DFT results

tetragonal YPd9Zn2 (P4/mmm, tetragonal)
functional: r2SCAN
K_0: 156 GPa

tetragonal FePd2Au (P4/mmm, tetragonal)
functional: r2SCAN
K_0: 169 GPa

tetragonal LaMgSn (I4/mmm, tetragonal)
functional: r2SCAN
K_0: 53 GPa

monoclinic Nd2NiMnO6 (P2_1/c, monoclinic)
functional: r2SCAN+U
K_0: 176 GPa

Sr6Ge2ON (Fm-3m)
functional: r2SCAN+rVV10
K_0: 51 GPa

orthorhombic La2InSe (Cmcm, orthorhombic)
functional: r2SCAN+rVV10
K_0: 61 GPa

tetragonal Ti5Rh4Pt (P4/mmm, tetragonal)
functional: r2SCAN
K_0: 195 GPa

orthorhombic ScZrGa4 (Immm, orthorhombic)
functional: r2SCAN
K_0: 103 GPa

orthorhombic Sc6MnCu5 (Immm, orthorhombic)
functional: r2SCAN
K_0: 89 GPa

tetragonal YMg6Zr (P4/mmm, tetragonal)
functional: r2SCAN
K_0: 48 GPa

BaSrZnSe3 (Pnma)
functional: r2SCAN+rVV10
K_0: 46 GPa

defect pyrochlore PbTcO3
functional: r2SCAN
K_0: 163 GPa

γ-nitrate of potash
functional: r2SCAN
K_0: 18 GPa

monoclinic CaAu2Al3 (C2/m, monoclinic)
functional: r2SCAN
K_0: 93 GPa

tetragonal Mn2RhPd9 (P4/mmm, tetragonal)
functional: r2SCAN
K_0: 174 GPa

ZrPt (Cmcm)
functional: r2SCAN
K_0: 178 GPa